| crystal | symmetry | system | method | remark | result |
|---|---|---|---|---|---|
| Ag3Al4 | R-3m | (11-20) surface, 7.4 Å film | DFT (r2SCAN) | - | surface energy 1.0 J/m² |
| Cu5AgO2 | Cm | - | DFT (PBEsol) | doubtful: the cell and its end members may not have kept one structure | energy of mixing from Ag3O and Cu3O in the P-31m structure 8.607 meV/atom |
| NaSrRhF6 | P312 | - | hybrid DFT (HSE06) | - | lattice constant a 5.538 Å; lattice constant c 5.160 Å |
| trigonal In3SeF7 | P3m1 | freestanding sheet, 2L | DFT (LDA) | doubtful | ionization energy 7.3 eV |
| cubic K2TiRuO6 | Fm-3m | neutral antisite ruthenium on the titanium sublattice (RuTi), 40 atoms per supercell, pure elements as reference | r²SCAN+rVV10 | - | formation energy 6.6 eV |
| monoclinic Sn5Ge3P8 | Cm | - | rev-vdW-DF2 | - | energy of mixing from GeP and SnP in the R-3m structure 21.38 meV/atom |
| cubic HfPtNiZn | F-43m | neutral platinum vacancy (VPt), simulation box of 32 atoms | DFT (r2SCAN) | - | mean outward shift of the defect site's first shell of neighbours -0.094 Å; largest shift of a host atom 0.159 Å |
| tetragonal Nb5IrRh4 | P4/mmm | (1 0 1) surface plane, film thickness 8.4 Å | HISS | doubtful: it includes the strain energy of another functional's geometry | surface energy 2.8 J/m² |
| orthorhombic Ag2GeTe3 | Cmc21 | (1 1 0) surface plane, film thickness 13.2 Å | DFT (PBEsol) | - | surface energy 0.2 J/m² |
| In3Al2N2P3 | Imm2 | (100) surface, 3.8 Å film | hybrid DFT (HSE06) | - | calculated smallest direct gap 1.651 eV |
| trigonal Ba3RuCu2O9 | P-3m1 | neutral oxygen vacancy (VO) (next to 1 Cu and 1 Ru), 30 atoms per supercell, pure elements as reference | DFT (r2SCAN) | doubtful: the cells may be in different spin or electronic states, so their differences needn't come from the stated change | formation energy 0.9 eV |
| orthorhombic Ru5AuGa6 | Immm | - | PET-OMAD-S (machine-learned potential) | - | formation energy -0.3 eV per atom |
| triclinic KMgSbBr5Cl | P1 | - | hybrid DFT (HSE06) | - | bulk modulus 13 GPa |
| Sn2F3Cl | P213 | neutral Cl interstitial, 24-atom cell | DFT (r2SCAN) | - | calculated widest gap near the Fermi level 2.123 eV; calculated gap between filled and empty levels 0.588 eV |
| LiHfRhPb | F-43m | - | LAK | - | volume 18 Å³ per atom |
| tetragonal Rb2TeCl6 | I4/m | gallium substitutional on tellurium (GaTe), 1 out of 4 | DFT (r2SCAN) | - | lattice constant a 7.184 Å; lattice constant c 10.21 Å; mean distance from the doped site to its 6 nearest neighbours 2.384 Å; change in volume per atom -3.436 % |
| rhombohedral Zr6AlN | R-3 | (11-20) surface plane, film thickness 4.2 Å | DFT (PBEsol) | - | surface energy 1.9 J/m² |
| rhombohedral CdInSbS | R3m | (11-20) surface plane, film thickness 11.0 Å | hybrid DFT (HSE06) | - | ionization energy 5.3 eV |
| Hf3ZrW4Ag4 | I4mm | - | hybrid DFT (HSE06) | - | calculated band gap 0.0 eV |
| orthorhombic MgNi5 | Cmmm | - | DFT (PBEsol) | - | bulk modulus 173 GPa |
| monoclinic AgInS2O8 | C2/m | - | PBEsol+D3 | - | electron effective mass 0.49 electron masses |
| orthorhombic MgPtP | Pmc21 | boron substitutional on phosphorus (BP) (site 1 of 2), 1 out of 8 | DFT (r2SCAN) | - | lattice constant a 3.862 Å; lattice constant b 8.223 Å; lattice constant c 6.262 Å; mean distance from the doped site to its 3 nearest neighbours 2.205 Å; change in volume per atom -2.666 % |
| Cr3Al | Pm-3n | Sn substituting for Al, 1 in 8 | DFT (r2SCAN) | - | substitution energy 1.5 eV |
| orthorhombic Zr3Co4Ge2Si2 | Immm | neutral antisite cobalt on the germanium sublattice (CoGe), 33 atoms per supercell, pure elements as reference | r²SCAN+rVV10 | - | formation energy 2.2 eV |